DFT results

We ran B2GP-PLYP-D3(BJ)//ωB97X-D3(BJ) on the dipolar dissociation (DD) channel e⁻ + NbOF → F⁻ + [NbO]⁺ + e⁻ (gas phase) (remark: not checked against measurements) and found that its thermodynamic threshold (T = 0 K) is 9.55 eV. When the gas-phase dissociative electron attachment e⁻ + TeO2F2 → TeOF2⁻ + O is calculated with PBE0-D3(BJ)//ωB97X-D3(BJ) (remark: not checked against measurements), the thermodynamic threshold (T = 0 K) is -0.38 eV. We ran r2SCAN-D4//ωB97X-D3(BJ) on the PF3⁻ + Mo(PF3)3 fragmentation channel in DEA to gaseous Mo(PF3)4 (remark: not checked against measurements) and found that its thermodynamic threshold (T = 0 K) is 1.73 eV. When the gas-phase ion-pair formation e⁻ + SiF2I2 → SiFI2⁺ + F⁻ + e⁻ is calculated with CCSD(T)//ωB97X-D3(BJ) (remark: not checked against measurements), the thermodynamic threshold (T = 0 K) is 10.66 eV. When the gas-phase dissociative ionization e⁻ + MoO2MeCl → Mo(O)MeCl⁺ + O + 2 e⁻ is calculated with B2GP-PLYP-D3(BJ)//ωB97X-D3(BJ) (remark: not checked against measurements), the thermodynamic threshold (T = 0 K) is 14.95 eV. We ran r2SCAN-D4//ωB97X-D3(BJ) on the gas-phase dissociative electron attachment e⁻ + GaMe2(NiPr2) → GaMe(NiPr2) + CH3⁻ (remark: not checked against measurements) and found that its thermodynamic threshold (T = 0 K) is 3.14 eV. We ran ωB97M-V//ωB97X-D3(BJ) on the gas-phase dissociative ionization e⁻ + ZrMeF → ZrMe⁺ + F + 2 e⁻ (remark: not checked against measurements; a ground state's spin is unsure) and found that its thermodynamic threshold (T = 0 K) is 12.85 eV. We ran PBE0-D3(BJ)//ωB97X-D3(BJ) on the gas-phase dissociative ionization e⁻ + BFBr2 → BBr2⁺ + F + 2 e⁻ (remark: not checked against measurements) and found that its thermodynamic threshold (T = 0 K) is 14.05 eV.